Simulation summary

Task: estimate the r2SCAN result for orthorhombic MgCaSi₂ in Pnma, no. 62.
Answer: nearest neighbours (Si–Si) 2.33 Å, nearest neighbours (Mg–Si) 2.66 Å and nearest neighbours (Ca–Si) 2.96 Å

Q: What does r2SCAN+rVV10 give for Bi2CuF12 in P-1?
A: The nearest neighbours (Cu–F) is 1.91 Å and the nearest neighbours (Bi–F) is 1.97 Å.

Q: What does r2SCAN+U give for orthorhombic barium ferromolybdate in Immm, no. 71?
A: The nearest neighbours (Mo–O) is 1.93 Å, the nearest neighbours (Fe–O) is 2.12 Å and the nearest neighbours (Ba–O) is 2.85 Å.

Task: estimate the r2SCAN result for orthorhombic MnNaKH₉ in Pnma, no. 62.
Answer: nearest neighbours (Mn–H) 1.51 Å, nearest neighbours (Na–H) 2.34 Å and nearest neighbours (K–H) 2.70 Å

Q: What does r2SCAN give for Sr2ScAsO6 in Fm-3m?
A: The nearest neighbours (As–O) is 1.84 Å, the nearest neighbours (Sc–O) is 2.07 Å and the nearest neighbours (Sr–O) is 2.76 Å.

Task: estimate the r2SCAN result for Ba2SrIn in I-4.
Answer: nearest neighbours (Sr–In) 3.55 Å and nearest neighbours (Ba–In) 3.58 Å

Task: estimate the r2SCAN result for monoclinic MnCuTlS₃ in P2₁/m, no. 11.
Answer: nearest neighbours (Cu–S) 2.28 Å, nearest neighbours (Mn–S) 2.37 Å and nearest neighbours (Tl–S) 3.18 Å

Q: What does r2SCAN give for SrLuIO6 in P-31c?
A: The nearest neighbours (I–O) is 1.89 Å, the nearest neighbours (Lu–O) is 2.22 Å and the nearest neighbours (Sr–O) is 2.55 Å.

Q: What does r2SCAN+rVV10 give for monoclinic AgSrBrCl₂ in P2₁/m, no. 11?
A: The nearest neighbours (Ag–Cl) is 2.51 Å, the nearest neighbours (Ag–Br) is 2.70 Å and the nearest neighbours (Sr–Cl) is 2.88 Å.

Q: What does r2SCAN give for SrCuAuSi2 in I-4m2?
A: The nearest neighbours (Si–Si) is 2.40 Å, the nearest neighbours (Au–Si) is 2.52 Å, the nearest neighbours (Cu–Si) is 2.52 Å and the nearest neighbours (Sr–Si) is 3.26 Å.

Task: estimate the r2SCAN result for tetragonal MgCa₇ in I4/mmm, no. 139.
Answer: nearest neighbours (Ca–Ca) 3.71 Å and nearest neighbours (Ca–Mg) 3.71 Å

Q: What does r2SCAN give for CsNaPtF6 in P312?
A: The nearest neighbours (Pt–F) is 1.95 Å, the nearest neighbours (Na–F) is 2.31 Å and the nearest neighbours (Cs–F) is 2.97 Å.

Task: estimate the r2SCAN result for Sr2Ni3CuAs4 in P-4m2.
Answer: nearest neighbours (Ni–As) 2.40 Å, nearest neighbours (Cu–As) 2.49 Å and nearest neighbours (Sr–As) 3.21 Å

Q: What does r2SCAN give for YRhF6 in R-3?
A: The nearest neighbours (Rh–F) is 1.98 Å and the nearest neighbours (Y–F) is 2.18 Å.

Q: What does r2SCAN give for hexagonal Zn₁₇Ho₂ in P6₃/mmc, no. 194?
A: The nearest neighbours (Zn–Zn) is 2.50 Å and the nearest neighbours (Ho–Zn) is 3.02 Å.

Q: What does r2SCAN+rVV10 give for Ba2SbO2SBr in P21/m?
A: The nearest neighbours (Sb–O) is 1.94 Å, the nearest neighbours (Sb–S) is 2.44 Å, the nearest neighbours (Ba–O) is 2.61 Å and the nearest neighbours (Ba–Br) is 3.41 Å.

Q: What does r2SCAN give for tetragonal GaRhY₂ in P4/mmm, no. 123?
A: The nearest neighbours (Y–Rh) is 2.98 Å and the nearest neighbours (Y–Ga) is 3.08 Å.

Task: estimate the r2SCAN result for SrZr4N6 in Cmcm.
Answer: nearest neighbours (Zr–N) 2.02 Å and nearest neighbours (Sr–N) 2.49 Å

Q: What does r2SCAN+rVV10 give for CrVSe4 in P2/m?
A: The nearest neighbours (Cr–Se) is 2.48 Å and the nearest neighbours (V–Se) is 2.48 Å.

Q: What does r2SCAN give for hexagonal InZnHf₄N₂ in P6̄m2, no. 187?
A: The nearest neighbours (Hf–N) is 2.23 Å, the nearest neighbours (Hf–Zn) is 2.88 Å and the nearest neighbours (Hf–In) is 3.08 Å.

Q: What does r2SCAN give for TaWCr4 in F-43m?
A: The nearest neighbours (Cr–Cr) is 2.41 Å, the nearest neighbours (Ta–Cr) is 2.83 Å and the nearest neighbours (W–Cr) is 2.83 Å.

Q: What does r2SCAN give for rhombohedral In₂Mg₃Li₃ in R3m, no. 160?
A: The nearest neighbours (Li–Li) is 2.86 Å, the nearest neighbours (Li–Mg) is 2.89 Å, the nearest neighbours (Li–In) is 2.93 Å and the nearest neighbours (Mg–In) is 2.93 Å.

Q: What does r2SCAN give for orthorhombic Rh₃RuV₄ in Pmc2₁, no. 26?
A: The nearest neighbours (V–V) is 2.48 Å, the nearest neighbours (V–Rh) is 2.59 Å and the nearest neighbours (V–Ru) is 2.60 Å.

Q: What does r2SCAN give for K2TlF3 in C2/m?
A: The nearest neighbours (K–F) is 2.64 Å and the nearest neighbours (Tl–F) is 2.76 Å.